1. Ba(BH4)Br (space group #160): r2SCAN+rVV10 calculated band gap 5.59 eV
2. NbCl4 (space group C2/m): hybrid DFT (HSE06) calculated band gap 2.05 eV
3. PON (space group #33): hybrid DFT (HSE06) calculated band gap 6.72 eV
4. Sc2(CN2)3 (space group #12): hybrid DFT (HSE06) calculated band gap 3.99 eV